DFT results

a free-standing (001) slab of monoclinic (P21/c) HfO₂ with 6 cation layers (2×1 cell, bare, doped with 2 In for Hf and 1 O vacancy per 53 Å² cell, dopants in the outermost cation layer) was studied in r2SCAN+rVV10 (remark: not checked against measurements), where its mean change on doping in the bond vectors of cation layer 1 (counted from the face near the dopants) equals 0.59 Å, its mean change on doping in the bond vectors of cation layer 2 (counted from the face near the dopants) equals 0.11 Å, its mean change on doping in the bond vectors of cation layer 3 (counted from the face near the dopants) equals 0.04 Å, its mean change on doping in the bond vectors of cation layer 4 (counted from the face near the dopants) equals 0.02 Å, its mean change on doping in the bond vectors of cation layer 5 (counted from the face near the dopants) equals 0.01 Å and its mean change on doping in the bond vectors of cation layer 6 (counted from the face near the dopants) equals 0.00 Å. Within ωB97M-V/C-PCM//B3LYP-D4, the aqueous cleavage of the Ga-O bond of Ga(OH)2(H2O)-OSn(OH)3 (a cluster model of an oxide of In, Ga, Zn or Sn, such as IGZO or ITO) by HF2⁻ (3 further explicit waters, etchant at 1 mol/L, a path on which the metal first binds the new group) (remark: this method missed its lab check; the metal has fewer neighbors than in many solids, so may react far more easily than its film; the metal may hold too few waters; ωB97M-V's barriers on metals are below measured ones; forms with a further bridge, which can be much lower, were left out) is found to have a Gibbs energy barrier at 25 °C (largest rise from the reactants or any minimum reached first) of 39.1 kJ/mol and a log10 of the Eyring rate per bond in s⁻¹ (25 °C, 1 mol/L of etchant) of 6.0.